crystal  space group  system  method  remark  result
RuInSn  P4/nbm  2 + 2 superlattice  DFT-r2SCAN  -  atomic volume 20 Å^3/atom
Pb2Mg2Sn2Te3Se3  Pc  (2,2) superlattice  DFT (LDA)  doubtful: it includes the strain energy of another functional's geometry  heat of formation -0.6 eV atom⁻¹
Sc3Pt2  P-3m1  -  r²SCAN+SOC  -  heat of formation -1.2 eV atom⁻¹
AgCuAlGaSe2Te2  C2  (1,1) superlattice  DFT-PBEsol  -  heat of formation -0.4 eV atom⁻¹
Ca4CdSnPb  R3m  (1,1) superlattice  DFT-PBEsol  -  electronic density of states near the Fermi level (within about 0.4 eV) 0.273 states/eV per atom
CaMgZn2O2S2  P3m1  (2,2) superlattice  DFT-HSE06  -  theoretical band gap 2.9 eV
Nb4P2BN  P-3m1  (1,1) superlattice  PET-OMat-S (machine-learned potential)  -  Voigt–Reuss–Hill shear modulus 102.6 GPa; polycrystalline Young's modulus (Hill) 262.8 GPa; highest Gamma-point phonon wavenumber of the calculated cell 606.4 1/cm; νH 0.281; isotropic aggregate VP 7.033 km/s; aggregate shear-wave velocity VS 3.881 km/s
Cd4S2SeTe  I-4  -  DFT-PBEsol  -  electron band mass 0.07 m₀
Co2PtCu3  Amm2  -  DFT-r2SCAN  -  net magnetic moment μ 0.7 μB/atom
LaKF4  P4/mmm  -  DFT-HSE06  -  threshold energy for strong absorption (10 per micrometer) 9.961 eV; reflectance at 589 nm 3.822 %; real refractive index (589 nm) 1.486; extinction coefficient at 589 nm 0.000; real refractive index (193 nm) 1.565; extinction coefficient at 193 nm 0.000
Ti2TaNb  P21/m  2 + 2 superlattice  DFT-PBEsol  -  heat of formation 0.0 eV atom⁻¹
wurtzite-derived Mg2SbN3  -  -  PBE0  -  theoretical band gap 3.4 eV
MnRhCoAl  F-43m  -  SevenNet-l3i5 (machine-learned potential)  -  heat of formation -0.5 eV atom⁻¹
Hf2GaC  R3m  -  DFT-HSE06  -  theoretical band gap 0.0 eV
TiNi2Pt2  P2/c  2 + 2 superlattice  DFT-PBEsol  -  net magnetic moment μ 0.2 μB/atom
TaNbCo3Ru  P2/c  2 + 2 superlattice  PET-OMat-S (machine-learned potential)  -  heat of formation -0.2 eV atom⁻¹